DFT results

S on the Si site at the (131) twin boundary in C54 TiSi₂, most stable site, one solute atom per 0.73 nm², with a the shortest axis and c the longest / r²SCAN / shortest S-Ti distance from the solute 2.46 Å / shortest S-Si distance from the solute 2.67 Å / q_Bader of the S solute -1.25 e / volume of the Voronoi polyhedron around the S solute 14.1 Å³